First-principles data

At the r2SCAN+rVV10 level, the reaction Si2H6(g) → Si2H5* + H* (dissociative adsorption) at the two atoms of one dimer (bare Si and bare Si) on clean Si(001) 2×1 surface, four-dimer cell (1.18 nm² surface cell) shows a d(Si–Si) at the TS (bond formed) of 2.91 angstrom, a R(H-Si) in the transition-state geometry, new bond of 1.62 angstrom, a TS bond length of the Si–H bond that is cleaved of 1.69 angstrom and a lower-bound estimate of the transition structure's imaginary frequency of 139 cm⁻¹.